At the MACE-MPA-0 (machine-learned potential) level, Zr2Hf4C5N [C2, no. 5] shows an average volume per atom of 12.6 Å^3/atom.